First-principles data

We ran HSE06 hybrid DFT on the (010) surface plane of orthorhombic Hf$_{2}$ZrRhAu$_{2}$Al$_{3}$ (#38) (film thickness 17.4 Å) and found that its electronic density of states near the Fermi level (within about 0.2 eV) is 0.369 states/eV per atom.
When the (100) surface plane of orthorhombic Pt$_{4}$CuAl$_{3}$ (#69) (film thickness 7.9 Å) is calculated with HSE06 hybrid DFT, the electronic density of states near the Fermi level (within about 0.2 eV) is 0.232 states/eV per atom.
We ran r²SCAN+D3(BJ)+SOC on the (100) surface plane of tetragonal Nb$_{2}$Ir$_{2}$In (#127) (film thickness 3.8 Å) and found that its electronic density of states near the Fermi level (within about 0.2 eV) is 0.964 states/eV per atom.
When a (111) film of Cu3Sn (about 9 Å thick, with In for the outermost Sn) is calculated with DFT-LDA, the electronic density of states near the Fermi level (within about 0.2 eV) is 0.368 states/eV per atom.
We ran GAM on the (11$\bar{2}$0) surface plane of rhombohedral BaRhPd$_{2}$Ga$_{4}$ (#166) (film thickness 10.6 Å) and found that its electronic density of states near the Fermi level (within about 0.2 eV) is 0.635 states/eV per atom.
When the (010) surface plane of orthorhombic LaZn$_{2}$GaGe (#44) (film thickness 4.3 Å) is calculated with HSE06 hybrid DFT, the electronic density of states near the Fermi level (within about 0.2 eV) is 0.800 states/eV per atom.
We ran HSE06 hybrid DFT on the (100) surface plane of orthorhombic VPd$_{5}$ (#65) (film thickness 7.7 Å) and found that its electronic density of states near the Fermi level (within about 0.2 eV) is 0.449 states/eV per atom, its spin polarization near the Fermi level is 47.13 % and its max. atomic spin moment m$_{s}$ is 2.043 μ_B.
We ran r2SCAN meta-GGA on the (110) surface plane of tetragonal Hf$_{2}$MnIn (#123) (film thickness 4.4 Å) and found that its electronic density of states near the Fermi level (within about 0.2 eV) is 0.714 states/eV per atom.
When the (11$\bar{2}$0) surface plane of AlB2-type BaGa$_{2}$ (film thickness 17.5 Å) is calculated with HSE06 hybrid DFT, the electronic density of states near the Fermi level (within about 0.2 eV) is 0.604 states/eV per atom.
When rhombohedral Zr$_{3}$N$_{2}$ (#160) is calculated with MVS, the electronic density of states near the Fermi level (within about 0.2 eV) is 0.662 states/eV per atom.
We ran HSE06 hybrid DFT on the (100) surface plane of tetragonal Ti$_{5}$In$_{2}$Sb (#139) (film thickness 10.4 Å) and found that its electronic density of states near the Fermi level (within about 0.2 eV) is 0.609 states/eV per atom.
We ran DFT (PBEsol) on monoclinic V$_{2}$W$_{5}$ (#12) and found that its electronic density of states near the Fermi level (within about 0.2 eV) is 0.439 states/eV per atom, its VRH shear modulus G is 124.8 GPa, its VRH Young's modulus is 327.4 GPa, its Poisson's ratio (Hill) is 0.311, its longitudinal sound velocity v$_{l}$ (polycrystalline) is 5.285 km s⁻¹ and its polycrystalline shear wave velocity is 2.767 km s⁻¹.
When the (110) surface plane of tetragonal Fe$_{5}$Al$_{4}$Si (#123) (film thickness 8.0 Å) is calculated with BLYP, the electronic density of states near the Fermi level (within about 0.2 eV) is 0.911 states/eV per atom, the spin polarization near the Fermi level is -51.81 % and the max. atomic spin moment m$_{s}$ is 1.923 μ_B.
When the (11$\bar{2}$0) surface plane of trigonal HfTi$_{3}$Bi$_{2}$P$_{2}$ (#156) (film thickness 7.3 Å) is calculated with r²SCAN+D3(BJ)+SOC, the electronic density of states near the Fermi level (within about 0.2 eV) is 0.665 states/eV per atom.
We ran r2SCAN meta-GGA on the (010) surface plane of monoclinic V$_{2}$Ti$_{2}$O$_{7}$ (#12) (film thickness 8.6 Å) and found that its electronic density of states near the Fermi level (within about 0.2 eV) is 0.385 states/eV per atom, its spin polarization near the Fermi level is 100 % and its max. atomic spin moment m$_{s}$ is 1.804 μ_B.
We ran DFT (PBEsol) on the (001) surface plane of tetragonal Pb$_{8}$Te (#139) (film thickness 5.0 Å) (remark: doubtful) and found that its electronic density of states near the Fermi level (within about 0.2 eV) is 0.228 states/eV per atom.
When the (110) surface of PtNiAl2 (Fm-3m) (8.4 Å film) is calculated with HSE06 hybrid DFT (remark: doubtful), the electronic density of states near the Fermi level (within about 0.2 eV) is 0.306 states/eV per atom.
When the (11$\bar{2}$0) surface plane of rhombohedral PtPdNi$_{2}$ (#160) (film thickness 5.3 Å) is calculated with DFT (PBEsol), the electronic density of states near the Fermi level (within about 0.2 eV) is 1.660 states/eV per atom, the spin polarization near the Fermi level is -73.33 % and the max. atomic spin moment m$_{s}$ is 0.929 μ_B.
When the (010) surface of W2Ga2Al7 (C2/m) (8.1 Å film) is calculated with HISS+SOC, the electronic density of states near the Fermi level (within about 0.2 eV) is 0.430 states/eV per atom.
When the (001) surface plane of orthorhombic Ta$_{6}$RhPt$_{5}$ (#71) (film thickness 17.8 Å) is calculated with r2SCAN meta-GGA, the electronic density of states near the Fermi level (within about 0.2 eV) is 0.680 states/eV per atom.
When the (11$\bar{2}$0) surface plane of hexagonal ZrAuIn (#194) (film thickness 9.6 Å) is calculated with r2SCAN meta-GGA, the electronic density of states near the Fermi level (within about 0.2 eV) is 0.538 states/eV per atom.
We ran DFT (PBEsol) on UAu2Al2 (Cmme) (remark: not the ground state) and found that its electronic density of states near the Fermi level (within about 0.2 eV) is 1.905 states/eV per atom, its spin polarization near the Fermi level is 69.55 % and its max. atomic spin moment m$_{s}$ is 2.189 μ_B.
We ran AM05 on tetragonal LaAuZn$_{2}$Ge (#107) and found that its electronic density of states near the Fermi level (within about 0.2 eV) is 0.412 states/eV per atom.
We ran HSE06 hybrid DFT on the (110) surface plane of orthorhombic ScHf$_{3}$Pt$_{2}$ (#26) (film thickness 7.9 Å) and found that its electronic density of states near the Fermi level (within about 0.2 eV) is 0.534 states/eV per atom.